Simulation summary

With DFT-r2SCAN, we obtain for the manganese iron nitride Mn$_2$Fe$_2$N [P4/mmm] a theoretical bandgap energy of 0.00 eV.